SnHf$_2$SiO$_8$ (Cmm2) by PBE (remark: doubtful: it includes the strain energy of another functional's geometry) → formation energy from the elements -2.68 eV per atom